| Crystal | Space group | System | Theory | Remark | Result |
|---|---|---|---|---|---|
| Bi2GeTe4 | - | atomically thin sheet | WC | doubtful | electron affinity (EA) 4.22 eV |
| CsPbBr3 | I4/mcm | - | r2SCAN meta-GGA | doubtful: it includes the strain energy of another functional's geometry | heat of formation -1.60 eV per atom |